First-principles data

loss of one H atom from adsorbed N2H4 to the Ru(10-15) surface, leaving NH2NH* and H*, at a NH precoverage of 8.9 per nm², supercell area of 1.35 nm² by optB88-vdW//rev-vdW-DF2 (remark: the same calculation in rev-vdW-DF2 missed its lab check on clean surfaces' barriers) => activation barrier from the adsorbed reactant 0.82 eV, reverse activation barrier from the separately adsorbed products 0.81 eV, energy of the transition state less that on the clean surface, both relative to the gas 1.07 eV
loss of one H atom from adsorbed H2O to the Mo(110) surface, leaving OH* and H*, at a C6H6 precoverage of 1.7 per nm², supercell area of 1.75 nm² by optB88-vdW//rev-vdW-DF2 (remark: the same calculation in rev-vdW-DF2 missed its lab check on clean surfaces' barriers) => activation barrier from the adsorbed reactant 0.44 eV, reverse activation barrier from the separately adsorbed products 1.83 eV